reaction Ni(PF3)4(g) + 2 SiH2Cl2(g) → NiSi2(s) + 4 PF3(g) + 4 HCl(g), per Ni(PF3)4 consumed; RPBE//rev-vdW-DF2 (remark: this method missed its lab check, putting depositions too far uphill); Gibbs free energy of reaction at 200 °C and 1 bar partial pressure of each gas -0.38 eV